DFT results

## AlGaN (Al fraction 0.3125)/AlN interface grown on AlN(0001)
HSE06 + spin-orbit coupling results
remark: this method failed a lab check: barrier for holes
hole barrier from the first layer into the second layer: 0.607 eV

## K-terminated KMgF3 (001) (cubic perovskite structure)/Ta (110) interface
r2SCAN+rVV10 results
interface distance d_int: 2.53 Å

## orthorhombic Nb2C (201) deposited on orthorhombic Ba3P4 (010)
r2SCAN+rVV10 results
remark: this method failed a lab check: work of separation
interface separation energy: 2.38 J/m2

## amorphous HfSiO4 with a crystalline Ti3TaN4 metal gate, with 4.5 interfacial O atoms per nm²
r²SCAN results
remark: a learned potential made the glass
Φ_m of the separated electrode: 5.723 eV

## LaIr5 in contact with AlN (0001)
r²SCAN results
interface energy per unit area: 1.32 J/m2

## tetragonal MgSiAs2 (001)/tetragonal ZnSnP2 (100) heterostructure, coincidence cell 3
r2SCAN+rVV10 with HSE06 band edges results
remark: not checked against measurements
hole barrier from the film into the substrate: 0.03 eV
electron barrier from the substrate into the film: 0.07 eV

## face-centered cubic Ag (100) deposited on monoclinic TaSb2 (20-1)
r2SCAN+rVV10 results
interface separation energy: 1.57 J/m2
closest atomic contact across the interface: 2.66 Å
contact potential difference (CPD): -0.59 eV

## Cu2Sb on Si(110)
r²SCAN results
interface energy per unit area: 0.72 J/m2

## orthorhombic LaInO3 (110) deposited on orthorhombic SrZnO2 (001)
r2SCAN+rVV10 results
interface separation energy: 1.68 J/m2
closest atomic contact across the interface: 2.15 Å
interface dipole: 0.20 eV

## cubic AlSb (110)/tetragonal AgInSe2 (110) heterostructure, coincidence cell 2
HSE results
remark: not checked against measurements
hole barrier from the film into the substrate: 0.93 eV
electron barrier from the substrate into the film: 1.60 eV

## Zr-terminated CaZrO3 (010) (orthorhombic perovskite structure)/Cu (111) interface
r2SCAN+rVV10 results
interface distance d_int: 2.00 Å

## cubic VH2 (111) deposited on hexagonal Ta2AlC (0001)
r2SCAN+rVV10 results
interface separation energy: 5.08 J/m2
closest atomic contact across the interface: 1.89 Å
contact potential difference (CPD): -0.75 eV

## cubic GaSb (100) deposited on hexagonal YCuO2 (11-22)
r2SCAN+rVV10 results
interface separation energy: 1.02 J/m2
closest atomic contact across the interface: 1.89 Å
interface dipole: 1.74 eV

## film of B2 PrMg (100) on tetragonal SrO2 (001)
r2SCAN+rVV10 with HSE06 band edges results
remark: this method failed a lab check: a barrier's change between two metals on one substrate; 4f levels left out
electron barrier height: 2.61 eV
hole barrier height: 2.10 eV

## tetragonal NbP (101) deposited on orthorhombic SiSe2 (010)
r2SCAN+rVV10 results
closest atomic contact across the interface: 2.59 Å
interface dipole: -0.19 eV

## bcc Nb (110) deposited on tetragonal SrO2 (001)
r2SCAN+rVV10 results
remark: this method failed a lab check: work of separation
interface separation energy: 6.83 J/m2

## ferroelectric orthorhombic HfO2 (110)/tetragonal CsN3 (112) heterostructure
r2SCAN+rVV10 with HSE06 band edges results
hole barrier from the film into the substrate: -0.05 eV
electron barrier from the substrate into the film: 0.58 eV

## P63/mmc Pt2B(0001) on Fm-3m NiO(100)
r2SCAN+rVV10 results
closest atomic contact across the interface: 2.21 Å
interface dipole: 1.19 eV

## Ni2Si in contact with O-terminated diamond (110)
r²SCAN results
interface energy per unit area: -0.52 J/m2

## film of fluorite-type NiSi2 (110) on monoclinic Bi2In4S9 (100)
r2SCAN+rVV10 with HSE06 band edges results
remark: this method failed a lab check: a barrier's change between two metals on one substrate
electron barrier height: -0.10 eV
hole barrier height: 2.40 eV

## SrHfO3/LaScO3 interface grown on BaSnO3(001)
a dielectric-dependent hybrid + spin-orbit coupling results
hole barrier from the first layer into the second layer: -0.521 eV
calculated band gap E_g of the first layer: 6.383 eV
calculated band gap E_g of the second layer: 6.044 eV

## MAX-phase Ti2AlN (0001) deposited on rhombohedral BaTiO3 (11-20)
r2SCAN+rVV10 results
remark: this method failed a lab check: work of separation
interface separation energy: 2.61 J/m2

## Ni2Si in contact with Si (111), with interfacial O
r2SCAN with HSE06 band edges results
remark: this method failed its lab check
electron barrier height: 0.33 eV
hole barrier height: 0.79 eV

## interface between amorphous Ta0.6Ga0.4O2.1 and 4H-SiC
r²SCAN results
remark: a learned potential made the glass
dielectric layer mass density: 6.001 g/cc
electronic dielectric constant of the gate insulator: 3.448